When Al1 Co1 Ga1 [Cmmm] is calculated with DFT (r2SCAN), the formation energy is -0.29 eV per atom.
We ran r2SCAN+rVV10 on BiAl2Se5 [P21/c] and found that its volume is 28.2 Å³ per atom.
When berlinite (AlPO4) is calculated with DD-r2SCANH, the calculated band gap is 10.55 eV. When AlPO4 (phase not stated) is measured, the optical gap is 8.1 eV.
We ran DFT (r2SCAN) on Ag1 Ba2 O5 Sb1 [Cmcm] and found that its formation energy is -2.08 eV per atom.
When Co2 Pt3 [P4132] is calculated with DFT (r2SCAN), the density is 16.98 g/cm³, the energy above competing phases is 63 meV/atom, the cohesive energy is 5.38 eV/atom and the states at Fermi level is 0.98 per eV per atom.
When the (101) surface of FeCoB [Fmmm] is calculated with DFT-PBEsol, the surface energy is 3.01 J/m².
We ran DFT (r2SCAN) on Pd3 Te2 [P-421m] and found that its volume is 22.4 Å³ per atom.
We ran DFT (r2SCAN) on Cu1 La1 N2 Sr1 [P4mm] and found that its magnetic moment is 0.00 μB per atom.
When Bi3 Ga1 Te6 [Cm] is calculated with r2SCAN+rVV10 (remark: the magnetic order is undecided), the largest atomic moment is 0.24 μB, the magnetisation is 0.00 T and the size of the spin polarisation at Fermi level is 6 %.
We ran r2SCAN+rVV10 on Nb3MnP4 [P-6m2] and found that its largest atomic moment is 3.24 μB, its magnetisation is 0.00 T, its size of the spin polarisation at Fermi level is 0.00 % and its lead of parallel spins over the best other order is -13 meV per magnetic atom.
When Ba2AgC [C2/m] is calculated with DFT (r2SCAN) (remark: the magnetic order is undecided), the magnetic moment is 0.10 μB per atom.
When Fe1 Ga1 H1 Hf1 [P4/nmm] is calculated with DFT-PBEsol, the density is 10.70 g/cm³, the energy above competing phases is 60 meV/atom and the states at Fermi level is 0.51 per eV per atom.
We ran DFT (r2SCAN) on As2 Ni1 Zr2(10-13) [P63/mmc] (spin polarization neglected) and found that its surface energy is 1.52 J/m².
We ran DFT (r2SCAN) on Cu2 Ho1 O4 [C2/c] and found that its formation energy is -1.94 eV per atom.
When Fe1 In1 Mg3 N4 [P-42m] is calculated with DFT (r2SCAN), the formation energy is -0.30 eV per atom.
We ran DFT (r2SCAN) on C3 Hf2 V2 [C2/m] and found that its magnetic moment is 0.00 μB per atom.
When Co1 Ga1 Ni6(10-14) [R-3m] is calculated with DFT (r2SCAN), the surface energy is 1.98 J/m².
When Cr1 Li2 O10 Si4 [P-1] is calculated with r2SCAN+U+rVV10, the shear modulus is 31 GPa and the Young's modulus is 73 GPa.
We ran r2SCAN+rVV10 on O1 S3 Sn2 [I41/acd] and found that its volume is 26.8 Å³ per atom.
We ran r2SCAN+rVV10 on Ru3P4 [P21/m] and found that its magnetic moment is 0.00 μB per atom.
When Cu2 Hg1 O4 Sn2 [P2/m] is calculated with r2SCAN+rVV10, the formation energy is -0.73 eV per atom.
When As1 Cu3 Mn1 Ru1 [P3m1] is calculated with DFT (r2SCAN), the magnetic moment is 0.72 μB per atom.
When Ac1 Al1 O3 [Pm-3m] is calculated with DFT (r2SCAN), the volume is 11.5 Å³ per atom.
When Os1 Sb1 Se1 [P21] is calculated with r2SCAN+rVV10, the formation energy is -0.21 eV per atom.